Calculated properties

DFT-r2SCAN gives InGe3N5 (Pna21) a theoretical least direct gap of 2.04 eV.
DFT-r2SCAN predicts that AlVBO<sub>4</sub> (No. 74) has a density of 4.50 g/cm³, an energy above competing phases of 273 meV/atom and a cohesive energy of 6.22 eV/atom.
r2SCAN+rVV10 predicts that InSn<sub>3</sub>Sb (No. 12) has a formation energy of -0.04 eV per atom.
PBEsol+DMFT at 600 K with a fixed double counting, paramagnetic predicts that NiZn<sub>3</sub> (No. 221) has a paramagnet's gap by DMFT of 0.0 eV, a mass enhancement by DMFT of 1.16, an electronic heat capacity coefficient γ by DMFT, per formula unit of 3.6 mJ/(mol K²), a largest instantaneous local moment along one axis by DMFT of 0.88 μB and a paramagnet's largest lasting local moment along one axis by DMFT of 0.04 μB.